* HfMo2Si6 (C222): PET-OMat-S (machine-learned potential) (remark: without LO-TO splitting) top zone-centre optical mode 410 cm⁻¹
* 2H-WTe2 (P63/mmc), +1.6% uniaxial strain along [0001]: LDA (remark: without LO-TO splitting) top zone-centre optical mode 248 cm⁻¹
* MgMnC2O6 (R-3), -0.5% biaxial strain in the (10-10) plane: HSE06 (remark: without LO-TO splitting) top zone-centre optical mode 1487 cm⁻¹
* trigonal Ca3Mg2Cu2As4 (P-3m1, no. 164), same cell size and shape as Sr3Mg2Cu2As4: HSE06 (remark: without LO-TO splitting) top zone-centre optical mode 273 cm⁻¹
* monoclinic NaAgAl2S2Te2 (C2, no. 5): r2SCAN (remark: without LO-TO splitting) top zone-centre optical mode 430 cm⁻¹
* tetragonal MgAl2Se4 (I-42m, no. 121): PBEsol (remark: without LO-TO splitting) top zone-centre optical mode 412 cm⁻¹
* tetragonal In4GeSb2S (I-42m, no. 121): PET-MAD-S 1.6 (machine-learned potential) (remark: without LO-TO splitting) top zone-centre optical mode 218 cm⁻¹
* rhombohedral Mo2Ru4AgAl (R-3m, no. 166), uniaxially strained by -2.4% along [0001]: PBEsol (remark: without LO-TO splitting) top zone-centre optical mode 391 cm⁻¹
* tetragonal VAsO5 (vanadyl arsenate) (P4/nmm, no. 129): rVV10 (remark: without LO-TO splitting) top zone-centre optical mode 968 cm⁻¹
* P-Ti3AlC, uniaxially strained by +0.75% along [110]: r2SCAN (remark: without LO-TO splitting) top zone-centre optical mode 695 cm⁻¹
* rhombohedral La4Ti3O12 (R-3, no. 148), (11-20) plane strained biaxially by +2.4%: r2SCAN (remark: without LO-TO splitting) top zone-centre optical mode 733 cm⁻¹
* trigonal BSe (boron monoselenide) (P-3m1, no. 164): HSE06+D3 (remark: without LO-TO splitting) top zone-centre optical mode 1053 cm⁻¹
* BaMgOPo (P63mc), +2% biaxial strain in the (0001) plane: HSE06 (remark: without LO-TO splitting) top zone-centre optical mode 636 cm⁻¹
* MoNi2 (Cmcm): HSE06 (remark: without LO-TO splitting) top zone-centre optical mode 291 cm⁻¹
* hexagonal AgZr4InC2 (P-6m2, no. 187): PET-MAD-S 1.6 (machine-learned potential) (remark: without LO-TO splitting) top zone-centre optical mode 543 cm⁻¹
* MgIr2Sn2 (P-3m1), -1.5% biaxial strain in the (11-20) plane: PET-OMat-S (machine-learned potential) (remark: without LO-TO splitting) top zone-centre optical mode 302 cm⁻¹
* orthorhombic BaNiO2 (Cmcm, no. 63): r2SCAN (remark: without LO-TO splitting) top zone-centre optical mode 604 cm⁻¹
* orthorhombic ordered Ga0.4Al0.6As0.6Sb0.4 (Imm2, no. 44), (001) plane strained biaxially by +3%: HSE06 (remark: without LO-TO splitting) top zone-centre optical mode 354 cm⁻¹
* tetragonal LaMo2Si2C (P4/mmm, no. 123): r2SCAN (remark: without LO-TO splitting) top zone-centre optical mode 505 cm⁻¹
* tetragonal MgSc3Ir2 (P4/mmm, no. 123): HSE06 (remark: without LO-TO splitting) top zone-centre optical mode 340 cm⁻¹
* tetragonal ordered Sr0.8Ba0.2Te (I4/mmm, no. 139): r2SCAN (remark: without LO-TO splitting) top zone-centre optical mode 141 cm⁻¹
* monoclinic Ag2HgSnS3Se (Cm, no. 8), uniaxially strained by -1% along [010]: BEEF-vdW (remark: without LO-TO splitting) top zone-centre optical mode 304 cm⁻¹
* orthorhombic Pt5Cu (Cmmm, no. 65): HSE06 (remark: without LO-TO splitting) top zone-centre optical mode 201 cm⁻¹
* rhombohedral Ga4AlN4As (R3m, no. 160): PET-OMAD-S (machine-learned potential) (remark: without LO-TO splitting) top zone-centre optical mode 659 cm⁻¹
* monoclinic SrTiF5 (C2/c, no. 15), at 4.5 GPa: PET-OMat-S (machine-learned potential) (remark: without LO-TO splitting) top zone-centre optical mode 593 cm⁻¹
* monoclinic In2PbBi2 (C2/m, no. 12): r2SCAN (remark: without LO-TO splitting) top zone-centre optical mode 108 cm⁻¹
* tetragonal La2PdCu (P4/mmm, no. 123): optB88-vdW (remark: without LO-TO splitting) top zone-centre optical mode 119 cm⁻¹
* hexagonal Kr (krypton) (P63/mmc, no. 194), at 3 GPa: rVV10 (remark: without LO-TO splitting) top zone-centre optical mode 113 cm⁻¹
* cubic Mg2Ag6B (Fm-3m, no. 225): PET-MAD-S 1.6 (machine-learned potential) (remark: without LO-TO splitting) top zone-centre optical mode 479 cm⁻¹
* tetragonal TiGe2 (titanium digermanide) (I4/mmm, no. 139): PET-OMat-S (machine-learned potential) (remark: without LO-TO splitting) top zone-centre optical mode 209 cm⁻¹
* cubic TaRhNi4 (F-43m, no. 216), (001) plane strained biaxially by +1.5%, remaining dimensions unchanged: SevenNet-0 (machine-learned potential) (remark: without LO-TO splitting) top zone-centre optical mode 393 cm⁻¹
* trigonal Cd2ZnS2Te (P3m1, no. 156): HSE06 (remark: without LO-TO splitting) top zone-centre optical mode 298 cm⁻¹